DFT results

compound; case; method; remark; result
amorphous SiOCN with 11% H (modelled as Si40O40N18C10H14); reaction Si-C + HCl → Si-Cl + H-C of one molecule with one Si-C bond, at one 1.88 Å bond picked as typical, with the attacked Si bonded to 2 O, 1 N and 1 C, and the leaving C to 4 Si at angles of 105°, 111° and 122° to the bond; PBE0-D3(BJ) on r2SCAN+rVV10 geometries; "the glass is a bond-switching model; the highest of 2 saddles; a higher saddle may lie on the way"; calculated zone-centre energy gap of the cell at the reaction's saddle point 5.29 eV
Nb₂O₅ with an amorphous structure; reaction Nb-O + H2S → Nb-SH + H-O of one molecule with one Nb-O bond, at one 1.83 Å bond picked for a low product, with the attacked Nb bonded to 5 O, and the leaving O to 2 Nb at an angle of 109° to the bond; PBE0-D3(BJ) on r2SCAN+rVV10 geometries; "a learned potential made the glass; the attacked bond doesn't fully break"; "calculated zone-centre energy gap of the cell at the reaction's saddle point 4.66 eV; calculated zone-center band gap of the reacted supercell 4.16 eV"
phosphosilicate glass (PSG) with P:Si = 1:8 (Si₃₂P₄O₇₄ model); reaction P=O + HCl → P(Cl)-OH of one molecule with one P=O bond, at one 1.45 Å bond picked for a low transition state, with the attacked P bonded to 4 O, and the double bond's O to 1 P; PBE0-D3(BJ) on r2SCAN+rVV10 geometries; "the glass is a bond-switching model; the highest of 2 saddles"; calculated zone-centre energy gap of the cell at the reaction's saddle point 6.34 eV
La₂Si₂O₇ with an amorphous structure; reaction Si-O + HBr → Si-Br + H-O of one molecule with one Si-O bond, at one 1.63 Å bond picked as typical, with the attacked Si bonded to 4 O, and the leaving O to 1 Si and 2 La at angles of 103° and 134° to the bond; PBE0-D3(BJ) on r2SCAN+rVV10 geometries; "a learned potential made the glass; the molecule splits at another bond first"; calculated zone-center band gap of the reacted supercell 6.88 eV